At the r²SCAN + spin-orbit coupling level, electrons in Cu3NbSeS3 in R3m shows a Seebeck coefficient at 600 K (doping 1e+18 per cm³) of -706 μV/K, a Seebeck coefficient at 600 K (doping 1e+19 per cm³) of -507 μV/K, a Seebeck coefficient at 600 K (doping 1e+20 per cm³) of -311 μV/K and a Seebeck coefficient at 600 K (doping 1e+21 per cm³) of -128 μV/K.

According to DFT (r2SCAN), AgCuGa₂Se₄ in I4̄, #82 has a band gap at 300 K in r2SCAN of 0.52 eV.